First-principles data

| Formula | Symmetry | Case | Functional | Remark | Result |
|---|---|---|---|---|---|
| rhombohedral SrLa2TiO6 | #148 | in the SrLa2SnO6 lattice | DFT (PBEsol) | - | elastic constant C13 15.23 GPa; elastic constant C33 141.0 GPa; elastic constant C44 35.84 GPa; Poisson's ratio (Hill average) 0.231; longitudinal speed of sound in a polycrystal 4.997 km/s; transverse speed of sound in a polycrystal 2.954 km/s |
| trigonal Mg2Hg3ZnS6 | #156 | - | DFT (PBEsol) | - | elastic constant C13 44.36 GPa; elastic constant C33 100.7 GPa; elastic constant C44 14.93 GPa; Poisson's ratio (Hill average) 0.369; longitudinal speed of sound in a polycrystal 3.963 km/s; transverse speed of sound in a polycrystal 1.805 km/s |
| tetragonal Fe7Pt3PdNi3 | #99 | in the Fe7Co3PdNi3 lattice | r2SCAN meta-GGA | doubtful: it relaxed to a cell whose proportions differ from the given one's by over 8% | elastic constant C13 292.7 GPa; elastic constant C33 331.2 GPa; elastic constant C44 130.5 GPa; largest spin moment on one atom 3.199 μB; Poisson's ratio (Hill average) 0.404; longitudinal speed of sound in a polycrystal 5.368 km/s |
| tetragonal CrMnPt4Al2 | #123 | - | r2SCAN meta-GGA | not the ground state | elastic constant C13 161.0 GPa; elastic constant C33 272.2 GPa; elastic constant C44 104.0 GPa; largest spin moment on one atom 4.083 μB; orbital moment of the most magnetic element 0.038 μB; Poisson's ratio (Hill average) 0.317 |
| tetragonal Sc2ZrPd | #123 | - | DFT (PBEsol) | - | elastic constant C13 70.12 GPa; elastic constant C33 114.5 GPa; elastic constant C44 54.30 GPa; Poisson's ratio (Hill average) 0.298; longitudinal speed of sound in a polycrystal 4.998 km/s; transverse speed of sound in a polycrystal 2.680 km/s |
| trigonal AlInSi2S6 | #149 | - | r2SCAN+D3(BJ) | - | elastic constant C13 6.93 GPa; elastic constant C33 34.62 GPa; elastic constant C44 5.76 GPa; Poisson's ratio (Hill average) 0.266 |
| rhombohedral CrRuCo4Al2 | #166 | - | r2SCAN meta-GGA | - | elastic constant C13 105.3 GPa; elastic constant C33 425.8 GPa; elastic constant C44 93.31 GPa; largest spin moment on one atom 1.964 μB; Poisson's ratio (Hill average) 0.283; longitudinal speed of sound in a polycrystal 6.786 km/s |
| rhombohedral Lu2GeSe | #166 | in the Lu2SiSe lattice | DFT (PBEsol) | - | elastic constant C13 55.01 GPa; elastic constant C33 132.1 GPa; elastic constant C44 71.09 GPa; Poisson's ratio (Hill average) 0.248; longitudinal speed of sound in a polycrystal 3.889 km/s; transverse speed of sound in a polycrystal 2.252 km/s |
| tetragonal Fe2Ni9Ge | #123 | - | r2SCAN meta-GGA | - | elastic constant C13 164.7 GPa; elastic constant C33 299.4 GPa; elastic constant C44 136.3 GPa; largest spin moment on one atom 3.239 μB; Poisson's ratio (Hill average) 0.288; longitudinal speed of sound in a polycrystal 6.235 km/s |
| hexagonal SrAuAs | #187 | - | DFT (PBEsol) | - | elastic constant C13 26.27 GPa; elastic constant C33 84.67 GPa; elastic constant C44 24.81 GPa; Poisson's ratio (Hill average) 0.288; longitudinal speed of sound in a polycrystal 3.608 km/s; transverse speed of sound in a polycrystal 1.969 km/s |
| rhombohedral Cd4ZnSTe4 | #160 | - | DFT (PBEsol) | - | elastic constant C13 30.76 GPa; elastic constant C33 78.03 GPa; elastic constant C44 13.59 GPa; Poisson's ratio (Hill average) 0.343; longitudinal speed of sound in a polycrystal 3.418 km/s; transverse speed of sound in a polycrystal 1.673 km/s |
| Y2PtZn | P4/mmm | - | HSE06 hybrid DFT | - | elastic constant C13 57.76 GPa; elastic constant C33 127.0 GPa; elastic constant C44 39.27 GPa; Poisson's ratio (Hill average) 0.293; longitudinal speed of sound in a polycrystal 4.094 km/s; transverse speed of sound in a polycrystal 2.215 km/s |